MgZn₃Se₄ (space group P4̄3m, no. 215), Nb-for-Zn substitution, ordered alloy; r²SCAN (remark: the spin is unsure); μ_Nb in the PAW sphere at defect charge state q = 0: 1.96 μ_B